Calculated properties

Compound	Space group	Case	Functional	Remark	Result
gas-phase reaction Hf(CH3)2Cp2 + C6H5OH → Hf(OC6H5)(CH3)2Cp + CpH	-	second reactant: a molecular model of a phenolic hydroxyl; surface modeled: an oxidised carbon mask, or a resist	transition-state theory with Eckart tunneling on r2SCAN-D4//ωB97X-D3(BJ)	not checked against measurements; part of the path wasn't followed, so the barrier may be higher	common logarithm of the high-pressure limiting rate coefficient in cm³ molecule⁻¹ s⁻¹ at 100 °C -23.6; common logarithm of the high-pressure limiting rate coefficient in cm³ molecule⁻¹ s⁻¹ at 200 °C -22.0; common logarithm of the high-pressure limiting rate coefficient in cm³ molecule⁻¹ s⁻¹ at 300 °C -21.0; common logarithm of the high-pressure limiting rate coefficient in cm³ molecule⁻¹ s⁻¹ at 400 °C -20.3
amorphous multicomponent oxide with In, Ga and Zn cations in a mole ratio of 4:2:3	-	In atom (bonded to 5 O; 3.77 Å from the defect) at an O vacancy (charge 0; the missing O was bonded to 3 In and 1 Zn; nearest metals In at 1.7 Å, In at 2.1 Å, Zn at 2.4 Å, In at 2.7 Å and Zn at 3.1 Å)	r2SCAN meta-GGA	such values missed their lab check, which had only other elements; a learned potential made the glass; it may ionize in a larger cell; the sign means little, as η is near 1	C_Q(¹¹⁵In) 165 MHz; η$_{Q}$ 0.93
unsupported 2-cation-layer Hf$_{0.5}$Zr$_{0.5}$O$_{2}$ ($\bar{1}$11) slab cleaved from the monoclinic P21/c phase	-	Hf and Zr in alternate planes, with 4 H2O taken up on each face per 44 Å² cell	r2SCAN+rVV10	not checked against measurements	deviation of the cation interplanar spacing d_1,2 from its bulk value (planes indexed from the surface, averaged over the two film surfaces) -0.3 %
I_Si in NiSi(111) (Ni/Si-terminated, site depth 0.3 Å)	-	axes b < a < c, I relaxes off the site	RPBE on rescaled rev-vdW-DF2 geometries	the same calculation in rev-vdW-DF2 missed its lab check on pure metals	reaction energy for substituting I for Si, consuming HI(g) and yielding ½ H$_{2}$(g) and Si(s) -0.16 eV; energy change on moving the impurity to this site from an equivalent site 4.9 Å below the surface -4.05 eV
zirconium diboride	#191	AlB2-type structure, in shear on (11-22) along [11-2-3], other stresses relaxed	RPBE	-	Cauchy shear stress at 1.4% shear strain 2.48 GPa; Cauchy shear stress at 3.5% shear strain 6.18 GPa; Cauchy shear stress at 7% shear strain 12.1 GPa; Cauchy shear stress at 10.5% shear strain 17.7 GPa; Cauchy shear stress at 14% shear strain 23.0 GPa; Cauchy shear stress at 17.5% shear strain 28.2 GPa
Σ5 (210)[001] symmetric tilt grain boundary in rutile SnO2	-	-	r2SCAN meta-GGA	not checked against measurements; may depend on the cell's size	W$_{sep}$ (to plain, relaxed crystal faces) 1.73 J/m^2
Zn + In system (two neutral atoms in free space)	-	lowest electronic state found, relative to the separate atoms	scalar-relativistic CCSD(T)	not checked against measurements	potential energy of interaction with the atoms 1.4 Å apart 28.11 eV; potential energy of interaction with the atoms 1.5 Å apart 18.64 eV; potential energy of interaction with the atoms 1.6 Å apart 12.33 eV; potential energy of interaction with the atoms 1.8 Å apart 5.381 eV; potential energy of interaction with the atoms 2 Å apart 2.232 eV; potential energy of interaction with the atoms 2.2 Å apart 0.784 eV
hydroxylated α-Al2O3(0001), with 15.3 bridging OH per nm²	-	O atom (in C2H6AlO3; bonded to 2 O) of the adsorbed product of the step O-AlMe2* + O3 → O-AlMe(CH2-OOOH)* (earlier: AlMe3 monomer binds at O-H and loses Me as CH4), coverage 0.73 per nm²	r2SCAN ΔSCF on r2SCAN+rVV10 geometries	not checked against measurements; the product may have lower forms	initial-state part of the O 1s shift (relative to O bonded to 2 O in gaseous O3) -6.13 eV